When a C atom (bonded to 3 F and C; one of 2 alike) of intact adsorbed hexafluoroacetylacetone (enol) on aminated (001) surface of monoclinic HfO₂ with 3.8 bridging NH₂ and 3.8 bridging OH groups per nm² (adsorption density 0.95 nm⁻²) is calculated with r2SCAN ΔSCF on r2SCAN+rVV10 geometries (remark: its lab check passed, but had no case like this; the surface is metastable, as it has a lower form; at best metastable, as a reacted form is lower; a bond of the surface opens), the C 1s BE (vs. E_vac of the adsorbate-free surface, one-point calibration to experiment) is 296.38 eV.

When gaseous La(NHMe)3 (name: tris(methylamido)lanthanum) is calculated with ωB97M-V//ωB97X-D3(BJ), the N 2p contribution to the hole orbital after ionisation without geometry relaxation is 83 %, the H 1s contribution to the hole orbital after ionisation without geometry relaxation is 11 % and the rms radius of the hole orbital for vertical ionization is 2.3 Å.